crystal & symmetry & functional & density [g/cc] & E_compound − E_competing phases [meV/atom] & measured \\
\hline
Sm2O3 & C2/m & DFT-HSE06 & 7.76 & 31 & density 7.43 g/cm³ (monoclinic) \\